Computed values

DFT-r2SCAN gives Al₃PAsSb (P3m1, No. 156) (-4.5% (0001) biaxial strain) a calculated band gap of 0.00 eV. PET-OMAD-S+D3(BJ) (machine-learned potential) gives InGa₃O₆ (Cm, No. 8) (+1% (001) biaxial strain) an energy relative to the unstrained cell of 1.991 meV/atom and a mean in-plane stress, positive in tension of 2.745 GPa. DFT-r2SCAN predicts that CSi₃ (P4̄m2, No. 115) (remark: doubtful) has a density of states within about 0.2 eV of the Fermi level of 0.077 states/eV per atom. DFT-PBE predicts that SiO₂ (C2, No. 5) (-2% (001) biaxial strain) has a calculated band gap of 5.74 eV. When unstrained SiO2 (phase not stated) is measured, the band gap is 9.0 eV (indirect). DFT-PBEsol predicts that InGaPSb (P3m1, No. 156) (remark: without LO-TO splitting) has a highest zone-center phonon frequency of 327 cm⁻¹. r2SCAN+rVV10 gives WReS2Te2 (P-6m2) a density of states within about 0.2 eV of the Fermi level of 0.376 states/eV per atom. DFT-PBE gives ScP2 (P6/mmm) a density of states within about 0.2 eV of the Fermi level of 0.479 states/eV per atom and a mean Fermi velocity of 8.150 10⁵ m/s. HSE06@PBE predicts that CdSe (F4̄3m, No. 216) (at the lattice parameters of CdS) has a calculated band gap of 1.69 eV. Experiment gives unstrained CdSe (zincblende, F-43m) a band gap of 1.7 eV (300 K). DFT-PBE gives LuIn₃ (Pm3̄m, No. 221) a density of states within about 0.2 eV of the Fermi level of 0.407 states/eV per atom, a shear modulus (Hill average) of 22.24 GPa, a Young's modulus (Hill average) of 58.54 GPa, an elastic constant C11 of 80.46 GPa, an elastic constant C12 of 39.46 GPa and an elastic constant C44 of 23.47 GPa. DFT-r2SCAN predicts that KTaS3 (R3m) has a mean electron effective mass of 0.47 electron masses. DFT-PBE gives Al₄N₃F₃ (C2, No. 5) (+2% (001) biaxial strain) a lattice constant a of 9.666 Å, a lattice constant b of 4.729 Å, a lattice constant c of 5.272 Å, a density of 3.343 g/cm³, a mean distance to the nearest neighbour of 1.892 Å and a shortest distance from Al to its first shell of neighbours of 1.866 Å. HSE06@PBE predicts that BaPdF₄ (I4/mcm, No. 140) has a calculated smallest direct gap of 3.491 eV. DFT-PBE gives Si clathrate VIII a lattice constant a of 10.10 Å, a density of 2.082 g/cm³, a mean distance to the nearest neighbour of 2.357 Å and a shortest distance from Si to another atom of 2.351 Å. In experiments on Si (amorphous), the density is 2.3 g/cm³ (298 K). DFT-PBE predicts that a sheet of HfSnSeS3 has a calculated band gap of 0.26 eV. DFT-PBEsol gives Bi₂FeAlO₆ (R3, No. 146) (+2% (0001) biaxial strain) (remark: not the ground state) a volume of 12.0 Å³ per atom. DFT-PBEsol predicts that Cd4SSe2Te (Pm) (+2% biaxial strain in the (001) plane) has an energy relative to the unstrained cell of 4.532 meV/atom and a mean in-plane stress, positive in tension of 1.375 GPa.